DFT results

HfZrO4 in Pmn21, neutral Zr-on-Hf antisite, 24-atom cell, from the pure elements; LDA (remark: doubtful: it includes the strain energy of another functional's geometry); defect formation energy: 0.30 eV
cubic TaW3 in No. 225; PET-MAD-S 1.6 (machine-learned potential); bulk modulus: 212 GPa
triclinic Hg3ZnSe2Te2 in No. 1, neutral Zn vacancy, 32-atom cell; PBEsol; calculated gap between filled and empty levels: 0.000 eV
TaW3S6Te2 in P3m1; r2SCAN (remark: doubtful); density of states within about 0.4 eV of the Fermi level: 0.255 states/eV per atom